Simulation summary

According to PBEsol on HSE06 geometries, the Ga–vacancy complex (Ga_Ti–Vac_O) in rutile (TiO2) (charge 0, spin 1/2, about C1 symmetry, nucleus: Ti with 6 O at 1.86 to 2.03 Å, 2.83 Å from the atom with the most spin) (remark: hardly checked against measurements for such a metal; the defect's images may have set the spin's place; much of the isotropic part may be the PAW potential's error; the orbital term is left out, and may be large) has an isotropic part of the ⁴⁷Ti hyperfine tensor of 3.88 MHz.